First-principles data

## ScRhAu2 (space group P4/mmm)
r2SCAN results
interband ε2 averaged over 800–2500 nm: 20

## trigonal PdPtAu (space group P3m1, no. 156)
r2SCAN results
interband ε2 averaged over 800–2500 nm: 47

## tetragonal MgZn2Al2 (space group I4/mmm, no. 139)
r2SCAN results
interband ε2 averaged over 800–2500 nm: 13

## SrNbIr (space group P4/nmm)
r2SCAN results
interband ε2 averaged over 800–2500 nm: 10

## tetragonal La2Cu4AsP3 (space group P-4m2, no. 115)
r2SCAN results
interband ε2 averaged over 800–2500 nm: 12

## Ta4VRu3 (space group Pmmm)
r2SCAN results
interband ε2 averaged over 800–2500 nm: 43

## rhombohedral Pt2Cu3 (space group R-3m, no. 166)
r2SCAN results
interband ε2 averaged over 800–2500 nm: 45

## orthorhombic La3Ga2Al3 (space group Cmcm, no. 63)
r2SCAN results
interband ε2 averaged over 800–2500 nm: 30

## Y3Sn2Si2 (space group C2/m)
r2SCAN results
interband ε2 averaged over 800–2500 nm: 27

## SrPtBi (space group P-6m2)
r2SCAN+rVV10 results
interband ε2 averaged over 800–2500 nm: 11

## orthorhombic Sc3Ir4Si4 (space group Immm, no. 71)
r2SCAN results
interband ε2 averaged over 800–2500 nm: 27

## hexagonal TmIrSn (space group P-62m, no. 189)
r2SCAN results
interband ε2 averaged over 800–2500 nm: 23

## monoclinic Zr8Te2S (space group C2/m, no. 12)
r2SCAN results
interband ε2 averaged over 800–2500 nm: 40

## monoclinic LaNiGa (space group C2/m, no. 12)
r2SCAN results
interband ε2 averaged over 800–2500 nm: 36

## orthorhombic CuRhIrS4 (space group Imma, no. 74)
r2SCAN results
interband ε2 averaged over 800–2500 nm: 9.1

## hexagonal Y3InN (space group P63/mmc, no. 194)
r2SCAN results
interband ε2 averaged over 800–2500 nm: 22